Computed values

compound & space group & method & remark & result \\
\hline
tetragonal HfH2(101) deposited on chalcopyrite AgAlTe2(110) & - & r2SCAN+rVV10 & this method failed a lab check: work of separation & W_sep 1.05 J/m² \\
Fm-3m Rb2O(111) on R-3c RhF3(0001) & - & r2SCAN+rVV10 with HSE06 band edges & - & VBO (film − the substrate) 1.87 eV; CBO (film − the substrate) 1.41 eV \\
Ni(111) on Hf-ended SrHfO3(010) (orthorhombic perovskite structure) & - & r2SCAN+rVV10 & - & interfacial separation 2.04 Å \\
hexagonal NbSe2(0001) deposited on orthorhombic RuSb2(010), coincidence cell 3 & - & r2SCAN+rVV10 & - & minimum distance across the interface d_min 2.71 Å; interfacial dipole shift 1.14 eV \\
orthorhombic Sr2Si(100) deposited on trirutile MgSb2O6(101) & - & r2SCAN+rVV10 & - & W_sep 2.69 J/m²; minimum distance across the interface d_min 2.37 Å; interfacial dipole shift -2.99 eV \\
fcc Au(110) on a β-BaCu4S3(011) substrate, coincidence cell 2 & - & r2SCAN+rVV10 with HSE06 band edges & this method failed a lab check: a barrier's change between two metals on one substrate & ΦBn 0.364 eV; ΦBp 0.502 eV \\
CuN3 (cuprous azide) & I4_1/amd, No. 141 & r2SCAN+rVV10 & - & in-plane strain for the best match to the Si(001) substrate without symmetry breaking 2.9 %; area of the smallest cell lattice-matched to silicon (001) to within 2% 236 Å²; ε_misfit for the best simple lattice match to Si(001) without symmetry breaking 2.87 %; strain ε at the optimal simple lattice match with Si(001) 2.9 % \\
Fm-3m NbN(100) on Pnma AlO2H(100) & - & r2SCAN+rVV10 & this method failed a lab check: work of separation & W_sep 0.562 J/m² \\
HfSe2 on WS2 & - & r2SCAN+rVV10 with HSE06 band edges & - & CBO (top layer − the bottom layer) -0.930 eV \\
cubic SnTe(100) grown on cubic Ge(100) & - & r2SCAN+rVV10 with HSE06 band edges & - & VBO (film − the substrate) 0.103 eV; CBO (film − the substrate) -0.314 eV \\
pyrochlore Bi2Ru2O7(111) deposited on hexagonal Mg(0001) & - & r2SCAN+rVV10 & - & W_sep 3.14 J/m²; minimum distance across the interface d_min 1.90 Å; contact potential 1.38 eV \\
fcc Au(111) deposited on rhombohedral Al4C3(0001) & - & r2SCAN+rVV10 & - & minimum distance across the interface d_min 2.51 Å; interfacial dipole shift 1.37 eV \\